First-principles data

formula; space group; case; functional; remark; result
beta-silicon nitride; -; complex formed by aluminum substituting for silicon and titanium substituting for silicon, in the q = -1 charge state; DFT (r2SCAN); such values missed their lab check; "initial-state N 1s core-level shift ΔE_B with respect to the perfect crystal for the atom at 0.9 Å from the defect centre -1.23 eV; initial-state N 1s core-level shift ΔE_B with respect to the perfect crystal for the atom at 2.2 Å from the defect centre -0.95 eV; initial-state N 1s core-level shift ΔE_B with respect to the perfect crystal for the atom at 2.3 Å from the defect centre -1.38 eV; initial-state Si 2p core-level binding-energy shift relative to the perfect crystal (single atom 2.6 Å from the defect center, lower value of the 2 inequivalent sites at that distance) -0.91 eV; initial-state Si 2p core-level shift (CLS, binding-energy scale) from pristine bulk for one atom in the shell 2.6 Å from the defect center, higher in value of the shell's 2 site classes -0.73 eV; initial-state N 1s core-level shift ΔE_B with respect to the perfect crystal for the atom at 2.7 Å from the defect centre -0.74 eV"
clean AlSb(110); -; neutral Si atom on Sb's site, 1.61 nm² cell; rev-vdW-DF2//r2SCAN+rVV10; r2SCAN+rVV10 missed its lab check; "E_seg (layer 6 → top layer), negative if favorable 0.31 eV; ΔE_seg from layer 6 to layer 2, negative when the atom prefers layer 2 0.00 eV; energy change on moving the atom from the sixth layer to the third layer 0.06 eV; E(layer 4) − E(layer 6) -0.01 eV"
SiH₄* → SiH₃* + H* on Si-terminated Mo₃Si(110) with 17.7 Si/nm² preadsorbed; -; in-plane cell area 1.35 nm²; RPBE//rev-vdW-DF2; "the saddle has no imaginary mode on a rigid slab; the search may have missed a lower arrangement of the layer"; apparent activation energy relative to the gas-phase reactant 1.05 eV
inverse spinel zinc orthostannate; P4₁22; carbon in an interstitial position; DFT (r2SCAN); -; "nearest-neighbour distance d_NN of C (neighbour: O), charge +4 1.30 angstrom; nearest-neighbour distance d_NN of C (neighbour: O), charge +2 1.29 angstrom; nearest-neighbour distance d_NN of C (neighbour: O), charge +1 1.19 angstrom; nearest-neighbour distance d_NN of C (neighbour: O), charge 0 1.24 angstrom"
amorphous indium gallium zinc oxide with an atomic ratio of In:Ga:Zn = 10:1:1; -; "O atom (bonded to 4 In; 3.53 Å from the defect) at interstitial H (charge +1; as a hydroxyl; nearest metals In at 2.5 Å, In at 2.6 Å, In at 2.6 Å, In at 2.7 Å and In at 3.2 Å)"; DFT (r2SCAN); "not checked against measurements; a learned potential made the glass; without the cell's charged background, about 0.2 eV higher per unit of positive charge; with the core hole its sign may differ"; "initial-state O 1s core-level binding energy shift relative to the O average in the defect-free film 0.66 eV; ΔE_B(O 1s, initial state) with respect to the same site in the defect-free cell 0.02 eV"
bare Cu(110); -; ordered monolayer of the thiol C18H38S (R-SH → RS* + ½ H2, R = octadecyl), 4.46 molecules per nm², 2 per cell; rev-vdW-DF2; not checked against measurements; surface work function prior to functionalisation 4.72 eV
an SnS-type monolayer of PbSnSeTe (Sn and Se above, Pb and Te below); -; in a form with no polar shift, on the polar form's lattice; DFT (r2SCAN); not checked against measurements; energy relative to the polar phase 157.81 meV per 4-atom cell
amorphous ternary oxide containing indium and gallium in a mole ratio of 2 to 1; -; O atom (bonded to 3 In and 1 Ga at 1.93 to 2.36 Å), quenched, defect-free, sample ID 5; DFT (r2SCAN); "such values missed their lab check; a learned potential made the glass"; "C_Q(¹⁷O) -3.14 MHz; electric field gradient asymmetry parameter 0.66"
amorphous In-Ga oxide (In:Ga = 3:1); -; "In atom (bonded to 5 O; 3.48 Å from the defect) at an O vacancy (charge +2; the missing O was bonded to 2 In and 1 Ga; nearest metals In at 2.3 Å, Ga at 2.3 Å, In at 2.4 Å, Ga at 3.2 Å and In at 3.4 Å)"; LAK on r2SCAN geometries; "such values missed their lab check, which had only other elements; a learned potential made the glass; includes a lasting rearrangement of the glass"; C_Q (e²qQ/h) of ¹¹⁵In -141 MHz
wurtzite aluminum nitride; P6₃mc; gold substituting for aluminum, charge +2, spin 1, about C3v symmetry, nucleus: Al with 4 N at 1.86 to 1.92 Å, 1.92 Å from the atom with the most spin, mean of 3 alike; PBEsol on HSE06 geometries; the sign means little, as η is near 1; ²⁷Al C_Q 6.60 MHz
monoclinic hafnium oxide; -; complex formed by silicon substituting for hafnium and tantalum substituting for hafnium, charge 0, spin 1/2, about C1 symmetry, nucleus: O with 1 Si at 1.67 Å and 2 Hf at 2.11 to 2.17 Å, 1.67 Å from the atom with the most spin; r2SCAN on HSE06 geometries; in a test radical the isotropic part was over 25% off the all-electron value; "¹⁷O hyperfine coupling (A_xx + A_yy + A_zz)/3 -52.0 MHz; anisotropic ¹⁷O hyperfine coupling constant b (A∥ = a + 2b) -9.14 MHz"
initially bare Mo(211), after adsorbing 8.3 S per nm²; -; reaction H2S(g) → S(surface) + H2(g), 0.97 nm² cell; r2SCAN+rVV10; "this method missed its lab check; a rebuilt layer, which a real surface needn't reach; r2SCAN+rVV10's magnetism here may be an artefact"; coverage-averaged reaction energy, 0 → this coverage -2.67 eV
gas-phase ligand exchange Rh(C2H4)2(acac) + AlCl3 → Rh(C2H4)2Cl + Al(acac)Cl2; -; acac: acetylacetonate; r2SCAN-D4//ωB97X-D3(BJ); not checked against measurements; enthalpy of the singlet transition state for step 1 of 2 relative to the separated reactants at 298 K -26.8 kJ/mol
reaction Co(tmeda)Cl2(g) + 2/3 NH3(g) → Co(s) + CH3N(CH3)CHCHN(CH3)CH3(g) + H2(g) + 1/3 N2(g) + 2 HCl(g); -; tmeda: tetramethylethylenediamine; ωB97M(2) with measured sublimation enthalpies; the same calculation in ωB97M-V missed its lab check; Δ_rH(298 K) 2.95 eV
Hf(CpH)(NH2)Cp adsorbed on Hf/N-terminated HfN(100); -; -; RPBE//rev-vdW-DF2; the same calculation in rev-vdW-DF2 missed its lab check; E_form using solid Hf and CH₄, NH₃ and H₂ gases as references 10.84 eV
SiO₂ on Si₀.₅Ge₀.₅(001) coherently strained to Si; -; Si dangling bond (backed by two Si and one Ge, a model of the Pb1 centre) near the interface, 1.0 Å into the Si0.5Ge0.5 from interface 1, total charge 0, reaction: Si• + HCl → Si-Cl + H; LC-ωPBE; "one path at one site in one model; not checked against measurements"; ΔE = E_final − E_initial 1.21 eV
adatom of Cl on the S face of free-standing Janus 2H-MoSSe monolayer; -; -; rev-vdW-DF2; such values missed their lab check; "charge-state transition level (1+/0) referenced to the VBM 0.34 eV; charge-state transition level (1+/0) under the CBM 1.28 eV; position of the +1/0 defect transition level relative to E_vac -5.53 eV; charge-state transition level (0/1-) referenced to the VBM 1.10 eV; charge-state transition level (0/1-) under the CBM 0.51 eV; position of the 0/-1 defect transition level relative to E_vac -4.76 eV"
m-zirconia; -; technetium substituting for zirconium, spin-polarized, total moment 2 μB at charge state -1 and 1 μB at charge state -2; HISS + one-dimensional multiphonon theory with HSE06 coupling; "the spin is unsure; such values missed their lab check badly, and real capture can be far faster"; direct nonradiative multiphonon electron capture cross section at T = 300 K, initial charge state -1 3.6e-17 cm²
O at an interstitial site in amorphous Ga-Zn oxide (Ga:Zn = 1:1 at. ratio); -; relative to (1/2)O₂ with E_F at the CB minimum, site whose relaxed q = 0 state is a peroxy group, bonds in Å: first O to Ga 1.93 and Zn 2.02, second O to Zn 1.96 and 1.96; DFT (r2SCAN); "a learned potential made the glass; not checked against measurements, and a related check on crystals missed; one site in one model; may include the glass's own relaxation"; "E_form, charge state 0 1.21 eV; E_form, charge state -2 -1.19 eV"
osmium monosilicide (OsSi); Pm3̄m; freestanding [100]-oriented nanowire, 1.15 nm in diameter,, 24-atom Os₁₂Si₁₂ repeat unit; PBEsol on rescaled r2SCAN geometries; "not checked against measurements; run without spin, though it may be magnetic"; "per-atom excess energy E_exc vs. bulk (0 K) 0.730 eV per atom; energy relative to bulk, normalised to the nominal surface area (T = 0 K) 2.65 J m⁻²"
wurtzite Ga₀.₆₇Sc₀.₃₃N(0001) capacitor with short-circuited Ta(110) electrodes; -; N = 8 cation planes, ordered supercell with zigzag chains of the less abundant cation, bcc Ta adapted to the film's in-plane lattice, single domain; PBEsol on r2SCAN+rVV10 geometries; "the same calculation in r2SCAN+rVV10 missed its lab check; the electrode is strained by up to 6.4%; an interface reacted; rough, as the potential in the film isn't linear; includes any change in the interface's bonding"; change in electron barrier height on polarisation reversal (pointing away from the electrode minus towards it) 0.11 eV
platinum dialuminide (PtAl₂); Fm3̄m; migration of the bromine interstitial, resting configuration: Br substitutes for Pt and expels it, in 1 bar HBr + 1 bar H₂, ideal dilute solution without compound formation; r2SCAN + harmonic transition-state theory; "not checked against measurements; the lowest interstitial has a host atom off its site, which may take a high barrier to reach; in the undisturbed crystal it would dissolve less, bind to vacancies much more strongly and perhaps move faster; one saddle of the network is mostly a move of host atoms, with an assumed prefactor; reaching this path from the most stable site may cost more"; "base-10 logarithm of the permeability in atoms per meter per second at 100 °C -40.9; base-10 logarithm of the permeability in atoms per meter per second at 400 °C -14.6; base-10 logarithm of the permeability in atoms per meter per second at 800 °C -2.3"
oxygen-vacancy–hydrogen complex near the interface of m-HfO₂(001) grown on a-SiO₂; -; in the amorphous SiO₂, 2.0 Å away from interface 1; HISS; "one site in one model; the passivant doesn't stay bonded at the defect; includes a wider rearrangement of the stack; not checked against measurements"; passivation reaction energy (negative if exothermic) exchanging atoms with H2 molecules (Fermi level at mid-gap of monoclinic HfO2) -0.52 eV
amorphous SnO2; -; one triplet O2 molecule; rev-vdW-DF2 on r2SCAN+rVV10 geometries; "not checked against measurements; a learned potential made the glass; the search can miss sites where the gas takes an electron or reacts"; solution energy at the most stable site (relative to the free gas, negative if bound, median of 5 cells) 1.38 eV
amorphous ternary oxide containing indium and gallium in a mole ratio of 1 to 2; -; "Ga atom (neighbours O at 1.87, 1.90, 1.98, 2.00 and 2.09 Å; nearest metal In at 3.08 Å; 2.7 Å from the defect) at interstitial H (charge +1; as a hydroxyl; nearest metals Ga at 2.3 Å, In at 2.4 Å, In at 2.6 Å, Ga at 2.7 Å and In at 2.9 Å)"; DFT (r2SCAN); "such values missed their lab check; a learned potential made the glass"; "C_Q(⁷¹Ga) 12.3 MHz; electric field gradient asymmetry parameter 0.50"
vapor-phase conversion of RuOF₄ and Al(CH₃)₂Cl into RuOClF₃ and Al(CH₃)₂F by exchange of ligands; -; -; ωB97X-D3(BJ); -; "length of the reacting Ru–F bond in the first reactant 1.83 angstrom; Mayer bond order of the reacting Ru-F bond in the first reactant 0.83; q_Hirshfeld(Ru) in the first reactant 1.00 e; length of the reacting Al–Cl bond in the second reactant 2.11 angstrom; Mayer's bond order for the reacting aluminum-chlorine bond in the second-listed reactant 1.14; q_Hirshfeld(Al) in reactant 2 0.58 e"
pyridine adsorbed on bare ZrN(100); -; coverage 0.73 per nm², intact; r2SCAN+rVV10; -; "surface deformation energy 0.91 eV; deformation energy of the adsorbate 1.71 eV; interaction energy between the deformed adsorbate and the deformed surface -4.94 eV; nonlocal dispersion contribution to the adsorption energy -0.49 eV"
zincblende silicon carbide; -; complex formed by boron substituting for carbon and boron substituting for carbon, 3C polytype, charge +1, spin 1/2, about Cs symmetry, nucleus: Si with 2 C at 1.83 to 1.84 Å and 2 B at 1.98 Å, 1.98 Å from the atom with the most spin; hybrid DFT (HSE06); "probably depends on the cell's size; the isotropic part lacks core polarization"; "²⁹Si principal hyperfine coupling constant (smallest in magnitude) 6.87 MHz; ²⁹Si principal hyperfine coupling constant (intermediate in magnitude) 11.8 MHz; silicon-29 hyperfine interaction along the principal axis of strongest coupling 20.9 MHz"
third transition state in the aqueous cleavage of the Si-O bond of Si(CF3)(OH)2-OSiH3 (a cluster model of a low-k film or a silane's monolayer) by HF2⁻; -; "3 further explicit waters, etchant at 1 mol/L, associative path; at this point: Si-O breaks"; ωB97M-V/SMD//B3LYP-D4; -; "WBI of the Si–O bond to the leaving group 0.21; IAO atomic charge at the Si centre 1.79 e; charge of the departing O atom in the intrinsic atomic orbital basis -0.87 e"
silicon-I; -; aluminum–vacancy pair, minimum-energy configuration at every charge state; hybrid DFT (HSE06); -; (+1/0) charge transition level above the VBM at +1% strain under uniaxial stress along [110], most favorable defect orientation 0.168 eV
amorphous ternary oxide containing indium and gallium in a mole ratio of 1 to 1; -; "Ga atom (bonded to 4 O; 2.36 Å from the defect) at interstitial H (charge -1; as a hydroxyl; nearest metals Ga at 2.4 Å, In at 2.7 Å, In at 2.8 Å, Ga at 3.0 Å and Ga at 3.1 Å)"; LAK on r2SCAN geometries; "such values missed their lab check; a learned potential made the glass; it may ionize in a larger cell; metals trap two of the electrons, and in HSE06 such forms are almost never as stable as charge +1"; C_Q(⁷¹Ga) 26.0 MHz
bilayer of GaSe-type GaInSe2 (Se-In-Ga-Se from the bottom) on ZrSe2 sliding from AbC AbbA to AbC BccB stacking; -; stacking written from the bottom layer up, anion sites capitalized, lattice mismatch fully accommodated by strain; DFT-LDA; "not checked against measurements; the LDA lacks long-range dispersion"; interlayer binding energy (in AbC AbbA stacking) 12.19 meV/Å²